Simulation summary

bare Cu(110), recoil ejection of Cu from the surface, kick along the outward normal to the Cu atom, which has 11 Cu-Cu bonds to the surface and lies 1.14 Å below the highest atom, 0.72 nm² cell at 0 K; r2SCAN molecular dynamics (remark: not checked against measurements); outward kinetic energy left to the Cu once it has escaped (estimated after a recoil of 5.978 eV) 0.24 eV; outward kinetic energy left to the Cu once it has escaped (estimated after a recoil of 7.243 eV) 1.69 eV